formula	space group	case	theory	remark	result
a single Mo adatom at an A step (with a square microfacet) of Rh(111)	-	-	transition-state theory on PBEsol	the same calculation in r2SCAN+rVV10 missed its lab check on barriers; the adatom is metastable, as it's lower once it enters or rearranges the surface	jump rate per path over the step edge to the lower terrace at 25 °C 3.2e-09 s⁻¹; jump rate per path over the step edge to the lower terrace at 100 °C 5.4e-05 s⁻¹; jump rate per path over the step edge to the lower terrace at 250 °C 3.6 s⁻¹; jump rate per path over the step edge to the lower terrace at 400 °C 1700 s⁻¹
CH4/TiSi(210) adsorption system (Si-terminated surface, crystal axes chosen so that b < c < a)	-	-	detailed balance with unit sticking on rev-vdW-DF2	this method missed its lab check on binding energies	lg(k_des/s⁻¹) at T = 200 °C 12.0; lg(k_des/s⁻¹) at T = 300 °C 12.2; lg(k_des/s⁻¹) at T = 400 °C 12.4
gaseous AlBr3(AsH3)	-	-	PBE0-D3(BJ)	-	Al-L bond length (L bound through Br) 2.263 angstrom; Al-L bond length (L bound through As) 2.572 angstrom; intrinsic atomic orbital partial charge on the central aluminum 0.67 e; Bader partial charge on the Al centre 2.32 e
Si_2O≡Si dangling bond near the interface in Si(001)/SiO2/HfO2	-	0.6 Å into the Si from interface 1, the upper (001) face of Si against SiO2, total charge 0, reaction: Si-H + HCl → Si-Cl + H2	r²SCAN+rVV10 + transition-state theory with a kT/h prefactor	one path at one site in one model; the products have a lower arrangement; not checked against measurements	log10(k_rev/s⁻¹) with zero-point energy correction at 125 °C -12.5; log10(k_rev/s⁻¹) with zero-point energy correction at 400 °C -1.9
OH/4H-SiC(0001) (one OH on every first-layer Si)	-	reaction O-H* + SiMe3(NMe2) → O-SiMe3* + HNMe2 (SiMe3(NMe2) = (dimethylamino)trimethylsilane), surface cell area 0.98 nm²	rev-vdW-DF2//r²SCAN+rVV10	not checked against measurements; on the hexagonally stacked one of this polytype's two terraces	adsorbed-product state energy with respect to the isolated reactants -0.59 eV; overall reaction energy, separated reactants to separated products -0.27 eV; reaction energy for desorption of the gaseous product 0.32 eV
interstitial Ca atom in normal-density a-SiO2 generated by bond switching	-	+2 charge state, average over supercells	HSE06 on r²SCAN geometries	not checked against measurements; the glass is a bond-switching model	E_m for migration 10 Å away from the lowest-energy site 0.99 eV
H-covered Si(001)-(2×1) with rebonded SB step edges, apart from the reacting sites	-	reaction AsH2C(CH3)3(g) → AsHC(CH3)3* + H* (dissociative adsorption) at the two atoms of the upper terrace's last dimer (bare Si and bare Si), 4.73 nm² supercell	HSE06-D3(BJ)//r²SCAN+rVV10	r2SCAN+rVV10 missed its lab check on barriers	E_a (relative to the adsorbed state) 0.54 eV; E_TS relative to separated reactants -0.86 eV; reverse barrier 1.85 eV
the first transition state in the aqueous cleavage of the Si-Si bond of Si(OH)3-SiH3 (a cluster model of silicon) by water (helped by NH3)	-	3 further explicit waters, etchant at 1 mol/L, associative path; at this point: Si-O forms	B3LYP-D4/C-PCM	-	length of the Si–Si bond to the leaving group 2.334 angstrom; imaginary frequency (absolute value) 162 cm^-1; bond-forming Si–O distance 2.364 angstrom; ∠(incoming group···central atom–leaving group) 77 °
Al(CH3)2ClI(ads) → Al(CH3)ClI(ads) + CH3(ads) on mixed-terminated (Al/Sc) Al3Sc(111)	-	-	harmonic transition-state theory on RPBE//rev-vdW-DF2	a lower path, on which other bonds change too, may exist; the saddle is mainly another motion than the bond's breaking	log₁₀ of the forward rate constant k_f (s⁻¹) at 200 °C -1.0; log₁₀ of the forward rate constant k_f (s⁻¹) at 300 °C 1.2; log₁₀ of the forward rate constant k_f (s⁻¹) at 400 °C 2.7; log10 of the backward rate constant in site⁻¹ s⁻¹ at 300 °C and unit coverages 0.4
one Ru atom replacing one Si atom 1.5 Å under the Si-terminated (011) face of IrSi	-	lattice constants ordered b < a < c	rev-vdW-DF2	this method missed its lab check on pure metals; a whole plane shifted sideways, so it may depend on the slab's size; reference state: a whole plane shifted sideways, so it may depend on the slab's size	segregation energy E_seg with respect to the same type of site at a depth of 4.5 Å (negative if this site is favoured) -0.35 eV
the gas-phase dissociative ionization e⁻ + Ru(chd)(CO)3 → Ru(CO)3 + chd⁺ + 2 e⁻	-	chd: 1,3-cyclohexadiene	r²SCAN-D4//ωB97X-D3(BJ)	not checked against measurements	minimum energy thermochemically required for the reaction at 0 K 10.49 eV
SbO⁻ + F dissociation channel of isolated SbOF⁻	-	-	ωB97M-V//ωB97X-D3(BJ)	not checked against measurements	dissociation energy D_0 4.81 eV
rock salt-type AlN:In (16.7% of cations)	-	relaxed lattice parameters and positions (zero stress), one Al40In8N48 SQS, no configurational averaging	DFT (LDA)	not checked against measurements	unit-cell dimension a 4.137 angstrom
amorphous Al2O3 surface with an OH density of 7.2 nm⁻²	-	reaction O-H* + MoO2Br2 → O-MoOBr2(OH)*, in-plane cell area 1.11 nm², pressure of the gas 10 Pa	transition-state theory on rev-vdW-DF2//r²SCAN+rVV10	this method missed its lab check on sticking probabilities; includes a surface proton's move; one patch of a glass that a learned potential made; the slab has a lower form; with estimated vibrations	log10 of the rate constant from the adsorbed state in s⁻¹ at 250 °C 5.6
a-InGaZnO4 (cooling rate 270 K/ps)	-	O atom (bonded to 2 In and 1 Zn; 1.73 Å from the defect) at interstitial H (charge -1; as a hydroxyl; nearest metals Zn at 2.6 Å, In at 2.6 Å, In at 2.7 Å, Ga at 3.0 Å and In at 3.4 Å)	HSE06 on r²SCAN geometries	such values missed their lab check; a learned potential made the glass; metals trap two of the electrons, and in HSE06 such forms are almost never as stable as charge +1	oxygen-17 quadrupolar coupling C_Q 3.23 MHz
one Ni atom on free-standing graphene with a 21.8° tilt boundary of pentagons and heptagons	-	-	r²SCAN+rVV10	not checked against measurements	cross-layer diffusion barrier starting at the landing site 3.79 eV
amorphous indium zinc oxide with an atomic In:Zn ratio of 1:5	-	O atom (neighbours Zn at 2.00 Å (which has 4 O), Zn at 2.04 Å (4 O), Zn at 2.16 Å (4 O), In at 2.19 Å (5 O); 2.37 Å from the defect) at interstitial H (charge 0; as H on metal; nearest metals Zn at 1.6 Å, Zn at 1.8 Å, In at 2.7 Å, Zn at 2.9 Å and Zn at 2.9 Å)	DFT-r2SCAN	a learned potential made the glass; the structure isn't a minimum in HSE06; this form is never the stable one in HSE06	s-like net spin within the atom's PAW radius 0.005 electrons; p-orbital spin population in the atom's PAW sphere 0.113 electrons
bilayer H-MoTe2 with 3R-type AbA BcB stacking	-	biaxial strain ε = -4%, site order: bottom to top, uppercase = anion	HSE06-D3(BJ) on r²SCAN+rVV10 geometries	not checked against measurements	electrostatic potential difference (vacuum above minus vacuum below) -32.1 mV
the reaction Ru(chd)(CO)2* → Ru(chd)(CO)* + CO* on Ru/Si-terminated CsCl-type RuSi(110)	-	chd: 1,3-cyclohexadiene	rev-vdW-DF2	this method puts whole depositions too far uphill	Δ_rE for separately adsorbed species -0.38 eV
Ta4N5	I4/m	Si on Ta's site	PBEsol on r²SCAN geometries	not checked against measurements	defect formation energy of dissolved Si, chemical potentials fixed by bulk Si and bulk Ta 2.61 eV
Cl adatom on clean β-Si3N4(0001)	-	0.67/nm² coverage	r²SCAN+rVV10	not checked against measurements; the surface is metastable, as it has a lower form	adsorbate binding energy E_b (more negative = stronger binding) -3.31 eV; ΔE_ads relative to ½ Cl2(g) -2.00 eV
AlN	P63mc, no. 186	primary knock-on nitrogen atom, wurtzite phase, PKA bonded to 4 Al, 192 atoms, T = 0 K, launched ~3° off [0001] and 69° off the vector to a bonded neighbor, aimed to miss the Al atom 3.1 Å ahead by 0.2 Å	r²SCAN molecular dynamics	not checked against measurements; from the kinematics of one head-on collision with a free atom	kinematic threshold energy E_th of incident Xe ions for any lasting lattice damage 203 eV; knock-on threshold E_th (incident electron energy, any stable defect) 339 keV
single-atom O adsorbate on free-standing penta-PdS2 monolayer	-	-	dielectric-dependent range-separated hybrid r²SCAN	-	stable charge state at midgap Fermi level 0.00 e; only stable charge state 0.00 e
the reaction 6 MoOCl3(g) → Mo(s) + 4 MoOCl4(g) + MoO2Cl2(g)	-	-	optB88-vdW//rev-vdW-DF2	this method missed its lab check, putting depositions too far uphill	E_elec(products) − E_elec(reactants) -0.93 eV; free energy change of the reaction at 200 °C, 1 bar of each gas 1.02 eV; free energy change of the reaction at 300 °C, 1 bar of each gas 1.40 eV; free energy change of the reaction at 400 °C, 1 bar of each gas 1.79 eV